First-principles data

Ga1 Ni6 Zr1 (P4/mmm) / r2SCAN+rVV10 / N(E) within ~0.2 eV of E_F: 0.789 states/eV per atom
Co3 Ir1 Si4 Zr2 (P-4m2) / DFT-r2SCAN / N(E) within ~0.2 eV of E_F: 0.472 states/eV per atom
Au2 Cu1 Ni3 Sn2 (Pm) / DFT-r2SCAN / N(E) within ~0.2 eV of E_F: 0.522 states/eV per atom
alpha′-Ag3In (Pm-3m), -1.2% uniaxial strain along [110] / vdW-DF2 / N(E) within ~0.2 eV of E_F: 0.348 states/eV per atom / mean carrier speed at the Fermi energy: 10.89 10⁵ m/s / E_strain: -0.337 meV/atom / uniaxial stress σ (positive in tension): -0.123 GPa
N1 Si1 Ti2 (R-3m), on the lattice of Ti2GeN / DFT-HSE06 / N(E) within ~0.2 eV of E_F: 0.532 states/eV per atom / mean carrier speed at the Fermi energy: 4.939 10⁵ m/s
Mn1 Mo1 O6 Sc2 (R3) / DFT-r2SCAN / N(E) within ~0.2 eV of E_F: 0.366 states/eV per atom / spin polarisation near the Fermi level: 100 % / highest spin magnetic moment among all atomic sites: 4.366 Bohr magnetons
Mo2 Nb1 S3 Se3 (P3m1) / DFT (LDA) / N(E) within ~0.2 eV of E_F: 0.310 states/eV per atom
Hf1 N1 Ta2 (Cmc21) / DFT-r2SCAN / N(E) within ~0.2 eV of E_F: 0.515 states/eV per atom
C2 Ge1 Mn4 Sc2 Si1 (Amm2) / DFT-PBEsol / N(E) within ~0.2 eV of E_F: 0.637 states/eV per atom / spin polarisation near the Fermi level: 0.36 % / highest spin magnetic moment among all atomic sites: 1.068 Bohr magnetons
In2 Sb1 Sc2 Te3 (Imm2) / DFT-r2SCAN / N(E) within ~0.2 eV of E_F: 0.345 states/eV per atom
B8 AlAs, +1% uniaxial strain along [0001] / DFT-r2SCAN / N(E) within ~0.2 eV of E_F: 0.174 states/eV per atom / mean carrier speed at the Fermi energy: 6.728 10⁵ m/s / E_strain: 0.796 meV/atom / uniaxial stress σ (positive in tension): 1.150 GPa
SrMgNi4Sn2 (R-3m), on the lattice of SrMgPd4Sn2 / WC (remark: doubtful: a control may not isolate what it is meant to, or may not be quite as described) / N(E) within ~0.2 eV of E_F: 0.653 states/eV per atom
1T-TaTe2 (P-3m1) / HSE03 / N(E) within ~0.2 eV of E_F: 0.513 states/eV per atom / mean carrier speed at the Fermi energy: 5.852 10⁵ m/s
rock-salt HgTe (Fm-3m), at 1 GPa / TASK / N(E) within ~0.2 eV of E_F: 0.551 states/eV per atom / mean carrier speed at the Fermi energy: 7.997 10⁵ m/s
N3 Sc1 Ti2 (P-3m1) / DFT-HSE06 / N(E) within ~0.2 eV of E_F: 0.237 states/eV per atom
TiVO4 (I-4m2), +0.75% biaxial strain in the (001) plane / LAK / N(E) within ~0.2 eV of E_F: 0.542 states/eV per atom / spin polarisation near the Fermi level: 100 % / highest spin magnetic moment among all atomic sites: 1.055 Bohr magnetons
Al1 Mo4 W1 (C2/m), +2% biaxial strain in the (001) plane / HSEsol+SOC / N(E) within ~0.2 eV of E_F: 0.420 states/eV per atom
Ni2 Si6 Ti1 (P-3m1) / DFT-HSE06 / N(E) within ~0.2 eV of E_F: 0.267 states/eV per atom
Co2 Sn3 (P-3m1) / DFT-PBEsol / N(E) within ~0.2 eV of E_F: 0.511 states/eV per atom
Pd8 W1 (I4/mmm) / DFT-PBEsol / N(E) within ~0.2 eV of E_F: 0.769 states/eV per atom / G_VRH: 82.06 GPa / E_VRH: 219.2 GPa / second-order elastic constant C11: 350.0 GPa / second-order elastic constant C12: 128.4 GPa / second-order elastic constant C13: 188.9 GPa
P (Pm-3m), at 2.5 GPa / DFT-r2SCAN / N(E) within ~0.2 eV of E_F: 0.283 states/eV per atom / mean carrier speed at the Fermi energy: 16.72 10⁵ m/s
F6 K1 Rb2 Ru1 (Fm-3m) / MN15-L (remark: doubtful: the average over energy may be far from the value at the Fermi level itself, and can even change the other way) / N(E) within ~0.2 eV of E_F: 0.808 states/eV per atom
Ga1 In2 S1 Te2 (P4mm), at 4 GPa / r2SCAN+D3(BJ) / N(E) within ~0.2 eV of E_F: 0.366 states/eV per atom
W2Ru5 (R-3m), +2.4% biaxial strain in the (0001) plane, other dimensions held / r2SCAN+SOC / N(E) within ~0.2 eV of E_F: 1.131 states/eV per atom